DFT results

The S<sub>O</sub> defect in MgO (charge +1, spin 1/2, about D2h symmetry, nucleus: Mg with 5 O at 1.94 to 2.14 Å and 1 S at 2.32 Å, 2.32 Å from the atom with the most spin, mean of 4 alike) was studied in PBEsol on HSE06 geometries, where its magnesium-25 quadrupole coupling constant eQV_zz/h equals -5.99 MHz and its spin density integrated over the atom's Voronoi cell equals 0.009 electrons.